Computed values

Compound	Symmetry	Case	Theory	Remark	Work function φ [eV]
Mg2RhAu (110)	Fm-3m, cubic	4.5 Å film	HSE	-	3.80
Co7Ga3	C2/m	(010) surface, 8.1 Å film	HSE	doubtful: the cells may be in different spin or electronic states, so their differences needn't come from the stated change	4.45
Zr3Fe2Cu (110)	P4/mmm, tetragonal	8.8 Å film	r²SCAN	-	3.98
ZrPtZnIn	-	slab cut parallel to the (110) plane, about 9 Å thick	r²SCAN	-	4.42
Ba5AgZn4	P4/mmm	(110) surface, 11.3 Å film	HSEsol	-	2.48
Au2CuSn3 (100)	C2/m, monoclinic	19.5 Å film	HSE	-	4.56
Ag4Cu (10-11)	R-3m, rhombohedral	9.8 Å film	HSE12s	-	4.08
La2AuGe	-	slab cut parallel to the (110) plane, about 10 Å thick (on the ordered crystal's own axes), with Lu for the outermost La	vdW-DF-cx	-	3.33
ZrVSb	-	slab cut parallel to the (100) plane, about 8 Å thick (on the ordered crystal's own axes)	GGA-PBEsol	-	4.22
CoPdSi4 (11-20)	R-3m, rhombohedral	3.9 Å film	optB88-vdW	-	4.61
Ti5Co4Cu (110)	P4/mmm, tetragonal	8.3 Å film	r²SCAN	doubtful	4.08
Ca5ZnIn4	-	slab cut parallel to the (110) plane, about 8 Å thick, with Cd for the outermost In	r²SCAN	-	3.27